DFT results

We ran LAK on GaAlN2 [P3m1] (-3.6% biaxial strain in the (0001) plane) and found that its direction-averaged hole mass mh (harmonic mean) is 0.734 m_0.